Calculated properties

EAM (force field) run on PtNi2Cu3 (P-6m2) (remark: without LO-TO splitting) finished: top optical phonon = 280 cm⁻¹
DFT-r2SCAN run on SrZnCdF6 (P312) finished: highest zone-centre vibration of the computed cell = 430.7 cm⁻¹, energy of mixing from SrZn2F6 and SrCd2F6 in the P-31m structure = 6.523 meV/atom
DFT-PBEsol run on NaRhSSe (R3m) finished: lowest optical phonon at the zone centre (negative if imaginary) = 116.2 cm⁻¹
DFT-HSE06 run on ZrCuAl2 (Cmcm) (remark: doubtful: it includes the strain energy of another functional's geometry) finished: energy of formation = -0.43 eV per atom
DFT-PBEsol run on TaCr2 (Fd-3m), +2% uniaxial strain along [111] finished: density of states within about 0.2 eV of the Fermi level = 1.007 states/eV per atom, energy relative to the unstrained cell = 3.979 meV/atom, uniaxial stress, positive in tension = 4.908 GPa
OFR2 run on beta1-Cu3Al finished: energy of formation = -0.17 eV per atom [lab value: Cu3Al (phase not stated): formation enthalpy = -16.8 kcal/mol (298 K)]
DFT-r2SCAN run on Ti4Al3 (P6/mmm), +4.5% [1-100]/[0001] shear strain finished: mean distance to the nearest neighbour = 2.559 Å, shortest distance from Al to its first shell of neighbours = 2.574 Å, longest distance from Al to its first shell of neighbours = 2.937 Å
DFT-PBEsol run on PbSe2 (I4/mcm), +1.5% uniaxial deformation along [100] (remark: without LO-TO splitting) finished: top optical phonon = 258 cm⁻¹
MACE-MPA-0 (machine-learned potential) run on CuGaSn2O6 (R3) finished: volume = 11.8 Å³ per atom
DFT-r2SCAN run on Hf3TaN3 (R3m) finished: energy of formation = -1.39 eV per atom
DFT-PBEsol run on Ta2NbRu6Pt3 (C2/m) finished: lowest optical phonon at the zone centre (negative if imaginary) = 96.65 cm⁻¹
SOGGA run on AuGeSb (P3m1), on the lattice of AuGeAs finished: calculated band gap = 0.00 eV